Within r²SCAN, wurtzite AlN with Y on 16.7% of the cation sites ((0001) film at -1% biaxial strain, one quasi-random Al40Y8N48 cell) (remark: not checked against measurements) is found to have a lattice parameter a of 3.196 Å and a c-axis length of 5.124 Å. Within LDA, B-doped wurtzite AlN with B on 16.7% of cation sites (no applied stress, one SQS realization with cell contents Al$_{40}$B$_8$N$_{48}$) (remark: not checked against measurements) is found to have a lattice parameter a of 3.002 Å and a c-axis length of 4.812 Å.